Simulation summary

| Formula | Case | Theory | Remark | Result |
|---|---|---|---|---|
| amorphous oxide of Ga and Zn in the atomic ratio 1:2 | O atom (of a hydroxyl; neighbours Ga at 1.88 Å (which has 4 O), Zn at 1.98 Å (4 O); H at 1.037 Å; 1.04 Å from the defect) at interstitial H (charge +1; as a hydroxyl; nearest metals Ga at 2.3 Å, Zn at 2.4 Å, Ga at 2.4 Å, Ga at 2.6 Å and Zn at 2.7 Å) | r2SCAN | such values missed their lab check; a learned potential made the glass | quadrupole coupling C_Q of ¹⁷O 5.30 MHz; field-gradient asymmetry η 0.03 |
| Ni(CH2CHCH2)Cp adsorbed on Ni-terminated δ-Ni2Si(100) (axes b < a < c) precovered with 13.4 Si per nm² | 1.05 nm² surface supercell | optB88-vdW//rev-vdW-DF2 | the same calculation in rev-vdW-DF2 missed its lab check on clean surfaces | formation energy (against Ni(CH2CHCH2)Cp(g)) -2.33 eV |
| amorphous In-Ga-Zn oxide (In:Ga:Zn = 1:3:6) | Zn atom (bonded to 4 O; to 5 O without the defect; 3.09 Å from the defect) at an O vacancy (charge +2; the missing O was bonded to 1 In and 3 Zn; nearest metals Zn at 2.0 Å, Zn at 2.0 Å, In at 2.4 Å, Zn at 2.5 Å and Zn at 2.9 Å) | r2SCAN | such values missed their lab check; a learned potential made the glass | quadrupole coupling C_Q of ⁶⁷Zn 30.5 MHz; field-gradient asymmetry η 0.57 |
| CH2NH on Al/Cu-terminated η2-CuAl(001) (axis setting b < c < a) | - | RPBE//rev-vdW-DF2 | the same calculation in rev-vdW-DF2 missed its lab check | adsorption energy (negative if bound) -1.50 eV; formation energy (against CH4(g), NH3(g) and H2(g)) 0.96 eV |